Simulation summary

Task: estimate the r2SCAN meta-GGA result for a pair made of an interstitial C atom and S on a lattice site in silicon-I (charge +1, Cs symmetry, local vibrational mode: the 2nd highest of 2).
Answer: harmonic wavenumber 786 cm-1, harmonic wavenumber (64-site cell, one k-point) 781 cm-1, harmonic wavenumber (³⁴S in place of ³²S at the defect's S) 784 cm-1, harmonic wavenumber (¹³C in place of ¹²C at the defect's C) 761 cm-1 and harmonic wavenumber (³⁰Si in place of ²⁸Si at a Si 1.89 Å from the defect's C) 784 cm-1